[PBE0-D3(BJ)/SMD//B3LYP-D4 with 12 explicit outer waters] solution-phase reaction HF + [SnF3(OH)3]²⁻ → H2O + [SnF4(OH)2]²⁻ (solvent: water) (remark: not checked against measurements, and ωB97M-V/SMD's mean absolute error on binding constants is 1.8 log units): log K at 25 °C = 5.2
[r²SCAN] amorphous In-Ga-Zn oxide (In:Ga:Zn = 1:3:2), O atom (bonded to 1 In and 2 Ga; 2.53 Å from the defect) at interstitial H (charge +1; as a hydroxyl; nearest metals Zn at 2.4 Å, Ga at 2.4 Å, In at 2.7 Å, Zn at 3.1 Å and In at 3.1 Å) (remark: not checked against measurements; a learned potential made the glass; without the cell's charged background, about 0.2 eV higher per unit of positive charge; with the core hole its sign may differ): initial-state contribution to the O 1s binding energy shift from the average over O atoms in the defect-free film = -0.42 eV, change in the atom's initial-state O 1s binding energy on introducing the defect = 0.00 eV